Calculated properties

Crystal, Symmetry, Case, Functional, Remark, Result
amorphous In-Ga-Zn oxide (In:Ga:Zn = 4:2:3), -, "O atom (bonded to 1 In, 1 Ga and 2 Zn; 2.97 Å from the defect) at an O vacancy (charge 0; the missing O was bonded to 1 In, 1 Ga and 1 Zn; nearest metals Ga at 1.7 Å, Zn at 1.9 Å, In at 2.4 Å, Zn at 3.0 Å and Zn at 3.5 Å)", r2SCAN meta-GGA, such values missed their lab check; a learned potential made the glass, C_Q (e²qQ/h) of ¹⁷O 2.84 MHz; electric-field-gradient (EFG) asymmetry η 0.21
α-alumina, -, "beryllium substitutional on aluminum, defect charge +2, C3 point symmetry", r2SCAN meta-GGA, the ground state's spin is unsure, average distance between the defect Be atom and 3 neighboring O atoms 1.582 Å; net μ_spin 3 Bohr magnetons
Si at the Σ19 (116) symmetric tilt grain boundary about [1-10] in bcc W, -, A = 0.62 nm² per solute, r2SCAN meta-GGA, not checked against measurements, "ΔE_seg,FS from substitutional bulk W, minimum-energy site on either fracture surface, negative if bound -2.83 eV"
EtCpRu(DMPD)/O2/H2 thermal ALD of Ru on Ru(10-15), -, "doses: 10 Pa for 2 s then 100 Pa for 10 s then 100 Pa for 10 s, with 5 s purges, dmpd: 2,4-dimethylpentadienyl", a mean-field microkinetic model on RPBE//rev-vdW-DF2 (worse than guessing on published processes), "this model missed its lab check; every site acts as a step edge in the model; the precursor already loosens a ligand as it lands; the model has no sink for the precursor's carbon, so any that stays limits growth; no growth of Ru; that may be false, as this functional puts deposition too far uphill", net Ru atom uptake per ALD cycle at 100 °C 0.00 atoms/nm²
vitreous WO3, -, "reaction W-O + H2 → W-H + H-O of one molecule with one W-O bond, at one 1.7 Å bond picked for a low product, with the attacked W bonded to 4 O, and the leaving O to 1 W", rev-vdW-DF2 on r2SCAN+rVV10 geometries, "the same calculation in r2SCAN+rVV10 missed its lab check on reaction energies; a learned potential made the glass; other bonds change too; its cells are open ones, with large voids; the search is unsure in glasses with a metal; reducing the cations instead may be far more favourable; the attacked bond doesn't fully break", reaction energy relative to the gas-phase molecule and the pristine glass (negative = exothermic) -0.23 eV
"MgO(111) fluorinated to 13.1 bridging F per nm², then loaded with 6.6 adsorbed HF per nm²", -, in-plane supercell area: 0.92 nm2, r2SCAN+rVV10, "a rebuilt layer, which a real surface needn't reach", initial mean Bader charge on lifted surface O with 2 bonds to added H -1.73 e; average Bader charge after modification on lifted surface O bonded to 2 added H -1.26 e; d_avg of uncleaved oxygen–magnesium back bonds before the surface is modified (surface O subsequently raised and coordinated by 2 added H) 2.100 Å; average length of the intact O–Mg back bonds after surface modification (lifted surface O bonded to 2 added H) 2.077 Å
amorphous oxide with a metal composition of In:Ga:Zn = 5:1:6, -, "In atom (neighbours O at 2.09, 2.11, 2.25 and 2.26 Å; H at 1.82 Å; nearest metal Zn at 2.86 Å; 1.82 Å from the defect) at an O vacancy with one H 2.4 Å away (charge -1; as H on metal; the missing O was bonded to 1 In and 2 Zn; the metals nearest to the vacant site are Zn at 1.5 Å, Zn at 1.6 Å, In at 2.4 Å, Zn at 2.8 Å and Zn at 2.9 Å)", LAK on r2SCAN geometries, "such values missed their lab check, which had only other elements; a learned potential made the glass; it may ionize in a larger cell; metals trap two of the electrons, and in HSE06 such forms are almost never as stable as charge +1", ¹¹⁵In C_Q 288 MHz; electric-field-gradient (EFG) asymmetry η 0.68
the gas-phase dissociation Cr(C6H6) → Cr + C6H6, -, -, PBE0-D3(BJ)//ωB97X-D3(BJ), not checked against measurements, bond cleavage energy at 0 K 0.20 eV
the second transition state in the aqueous oxidation of the Si-Si bond of SiH3-SiH3 (a cluster model of silicon) by H2O2, -, "4 further explicit waters, etchant at 1 mol/L, multistep oxidation; at this point: Si-O forms, Si-Si breaks, O-O breaks and H transfer", B3LYP-D4/C-PCM, -, Si(central)–Si(leaving) bond length 2.442 Å; modulus of the imaginary frequency ωi 533 cm⁻¹; length of the forming Si–O bond 2.569 Å; bond angle between the attacking and departing groups 42 deg
Al3Ti, I4/mmm, "interstitial N next to a vacancy of Ti, D022 structure", r2SCAN meta-GGA, not checked against measurements, "formation energy above that of the most favorable N site, at the Al-rich extreme where the formation energy of a native defect falls to zero 0.39 eV; formation energy above that of the most favorable N site, at the Ti-rich extreme where the formation energy of a native defect falls to zero 2.38 eV; formation energy relative to the most stable N site, at the midpoint of the chemical potential range 1.39 eV"
vitreous Al2SiO5, -, "reaction Si-O + HCl → Si-Cl + H-O of one molecule with one Si-O bond, attack on Si with 4 O ligands, at one bond of length 1.57 Å selected for a low TS, leaving O attached to 1 Si and 1 Al at 134° relative to the bond", rev-vdW-DF2 on r2SCAN+rVV10 geometries, "barely checked against measurements; a learned potential made the glass; other bonds change too; probably about 0.2 eV too low, to judge by coupled cluster on molecules; the search is unsure in glasses with a metal; the attacked bond doesn't fully break", activation energy relative to the molecule's lowest-energy state next to the bond 0.60 eV
beta-Si3N4, P63/m, "Hf on Si's site next to a vacancy of N, charge -2, spin 1/2, on the N site with 3 Si at a mean 1.74 Å, about Cs symmetry", DD-PBE0 on HSE06 geometries, -, total spin population on the Hf atoms 0.46 electrons; total spin population on the N atoms 0.24 electrons; total spin population on the Si atoms 0.30 electrons
antipolar Pbca phase of Hf0.5Zr0.5O2 with Sr substituted on 3.12% of the cation sites and 1.56% of the O sites vacant for charge compensation, -, "in-plane lattice fixed to the polar phase's (111) plane at 0% biaxial strain, most stable orientation of this phase, one Zr16Hf15SrO63 special quasirandom structure", r2SCAN meta-GGA, not checked against measurements, ΔE vs. polar Pca21 film -12.6 meV per formula unit
zircon (ZrSiO4), -, "diffusion of oxygen-site carbon via oxygen vacancies, path: the lowest for long-range travel, charge -2", HSE06 hybrid DFT, not checked against measurements, "diffusion barrier 4.09 eV; migration volume (positive if pressure raises the barrier) -10.8 Å^3; rate of change of the diffusion barrier with equibiaxial tensile strain in the (001) plane 364 meV/%; change in migration barrier per unit tensile strain, uniaxial stress along [100] 174 meV/%"
a-HfO2 (6.7 OH/nm²), -, "band of the bend of OH bonded to two Hf (the highest in wavenumber of 6 such; one mode per cell) at the reacting site before the step O-H* + O-HfCl3* → (O)2HfCl2* + HCl (earlier: HfCl4 binds at O-H and loses Cl as HCl), slab model with a cell area of 1.2 nm²", rev-vdW-DF2, "not checked against measurements; one small patch, and a learned potential made the glass", infrared band strength per cell for out-of-plane polarisation 5.2 km/mol
TaN (tantalum nitride), "P-62m, no. 189", B at a vacancy trap on the N sublattice, RPBE on rescaled r2SCAN geometries, not checked against measurements, common logarithm of the vacancy content per matrix atom that puts half of the B in B–vacancy complexes at 100 °C -57.8; common logarithm of the vacancy content per matrix atom that puts half of the B in B–vacancy complexes at 400 °C -31.8; common logarithm of the vacancy content per matrix atom that puts half of the B in B–vacancy complexes at 800 °C -19.7